Computed values

Task: estimate the DFT-HSE06 result for monoclinic BaCu2O4 (C2/m).
Answer: theoretical smallest valence-to-conduction band separation at the same k-point 3.20 eV

Q: What does DFT-r2SCAN give for La3Pd12ThS16 (Fm-3)?
A: The total magnetic moment per atom is 0.0 μ_B/atom.

Task: estimate the r2SCAN+rVV10 result for rhombohedral Ge31TcTe8Se24 (R3m).
Answer: shear modulus 24 GPa and Young's modulus E 59 GPa

Q: What does DFT-r2SCAN give for MoFe3B4 (Pm)?
A: The bulk modulus B is 239 GPa.

Task: estimate the DFT-r2SCAN result for rhombohedral UScC2 (R-3m).
Answer: volume 14 A^3/atom

Q: What does DFT-r2SCAN give for monoclinic WSi2P4 (P21/m)?
A: The volume is 19 A^3/atom.

Q: What does r2SCAN+U+rVV10 give for the (0001) face of rhombohedral TlFe(BO3)(NO3) (R3)?
A: The γ_surf is 0.2 J/m².

Q: What does DFT-r2SCAN give for trigonal Hf4Hg3PbN2 (P-3m1)?
A: The E_f is -0.8 eV per atom.

Q: What does r2SCAN+rVV10 give for monoclinic Sr3Ni4 (C2/m) (remark: the magnetic order is undecided)?
A: The total magnetic moment per atom is 0.1 μ_B/atom.

Task: estimate the DFT-r2SCAN result for Hf12N13 (I4/m).
Answer: E_f -1.9 eV per atom

Q: What does DFT-r2SCAN give for the (110) surface of TlAgCd2Se2S2 (Fmm2)?
A: The γ_surf is 0.4 J/m².

Task: estimate the DFT-r2SCAN result for the (110) surface of Sc2AgZn (Fm-3m).
Answer: E_vac − E_F 3.8 eV

Q: What does r2SCAN+rVV10 give for monoclinic K16ZnO2(CN2)7 (C2/m)?
A: The volume is 18 A^3/atom.

Q: What does DFT-r2SCAN give for triclinic calcium nitride (P-1)?
A: The bulk modulus B is 70 GPa.

Q: What does r2SCAN+rVV10 give for cubic IrIn16Sb16 (I-43m) (remark: the magnetic order is undecided)?
A: The largest site-resolved magnetic moment is 0.66 μB, the net magnetization is 0.01 T and the unsigned degree of spin polarisation at E_F is 93 %.

Task: estimate the r2SCAN+rVV10, against HSE06's band edges result for interstitial H in Li2TaNbO4 (Pmma).
Answer: donor ionisation energy (E_C − E_D) 1.02 eV, acceptor ionization energy 1.90 eV and depth ΔE of the deepest defect level from the closer of E_c and E_v 1.02 eV

Task: estimate the DFT-r2SCAN result for BaIrTe3 (Pnma).
Answer: bulk modulus B 42 GPa

Q: What does r2SCAN+rVV10 give for rhombohedral Bi7Mg5Te16 (R3m)?
A: The volume is 32 A^3/atom.

Task: estimate the DFT-r2SCAN result for hexagonal CsTi24Ta6Ga9C18O6 (P-62m).
Answer: calculated density 6.44 g cm⁻³, formation energy with respect to competing phases 34 meV/atom, cohesive energy 6.53 eV per atom and density of states at the Fermi level 0.39 per eV per atom

Q: What does DFT-r2SCAN give for monoclinic LiCdZn7GaSe2S8 (P21)?
A: The theoretical band gap is 1.8 eV.

Task: estimate the DFT-r2SCAN result for the (001) face of tetragonal nickel monoboride (P42/nmc) (treated as non-magnetic).
Answer: γ_surf 2.0 J/m²

Q: What does DFT-r2SCAN give for CsCa3SiAs (P4/nmm)?
A: The bulk modulus B is 28 GPa.

Q: What does r2SCAN+U give for monoclinic LiMg4AlV4O10 (P21/m)?
A: The volume is 9 A^3/atom.

Task: estimate the r2SCAN+rVV10 result for the (001) surface of KLi9Ba17Sc9Ge12Si6 (Pmm2).
Answer: γ_surf 0.4 J/m²

Q: What does DD-RSH-CAM with spin-orbit coupling give for orthorhombic IrSbS (Pmn21)?
A: The theoretical E_g^dir − E_g (DD-RSH-CAM) is 0.46 eV.

Q: What does DFT-r2SCAN give for monoclinic K7Li5Ba5Zn6GeF36 (Cm)?
A: The total magnetic moment per atom is 0.0 μ_B/atom.

Q: What does DD-r2SCANH with spin-orbit coupling give for cubic NaBiSe2 (Fd-3m)?
A: The theoretical band gap is 1.6 eV.

Q: What does DFT-r2SCAN give for ScTiN2 (P4/nmm)?
A: The bulk modulus B is 246 GPa.

Task: estimate the DFT-r2SCAN result for triclinic Na14Cd3Sb4O20 (P1).
Answer: formation energy with respect to competing phases 14 meV/atom and cohesive energy 3.79 eV per atom

Q: What does DFT-HSE06 give for Cs4KAu3Cl2 (P4mm)?
A: The theoretical smallest valence-to-conduction band separation at the same k-point is 1.84 eV and the theoretical band gap in the presence of spin-orbit coupling is 0.90 eV.

Q: What does DFT-r2SCAN give for a H interstitial defect (H_i) in cubic Ni2AlSi3 (Pn-3m) (remark: sensitive to the k-mesh)?
A: The binding energy E_b of one inserted H atom is -1.28 eV.

Q: What does DFT-r2SCAN give for the (001) face of orthorhombic CsTa13GaTe4 (Pmmm) (remark: on (001), nearest to Ta and Te)?
A: The activation barrier E_a for dissociative adsorption of H2(g) calculated with the r2SCAN functional is 1.65 eV and the r²SCAN transition state energy for dissociative chemisorption of H2 is 1.65 eV.